Simulation summary

We ran MN15-L on a neutral Cd vacancy (site 2 of 2) in Mg3Cd2HgS6 (Cm) (36-atom cell) and found that its total magnetic moment per cell is 2 μB and its maximum atom-resolved spin moment is 0.336 μB.